| crystal | case | theory | remark | lower limit of log10 of the uptake rate on oxidized Cu over that on SiO2 at 150 °C | upper bound of the log10 uptake-rate ratio of oxidised Cu to SiO2 at 150 °C |
|---|---|---|---|---|---|
| model Cu native oxide (Cu2O(100), [μ-OH] = 5.6 nm⁻²) vs. a-SiO2 ([OH] = 4.1 nm⁻²) | initial uptake of bis(2,4-dimethylpentadienyl)ruthenium with no inhibitor, precursor partial pressure 10 Pa | transition-state theory on HSE06-D3(BJ)//r²SCAN+rVV10 (no better than guessing on published processes) | r2SCAN+rVV10 missed its lab check on sticking probabilities; first steps on ideal surfaces, not a film's selectivity; one patch of a glass that a learned potential made; the limits are for a further step that takes 1 s or no time; the slab has a lower form; this approach missed its lab check on selectivity; uptake on SiO2 is rough; uptake on oxidised Cu may be too low | -7.4 | 1.7 |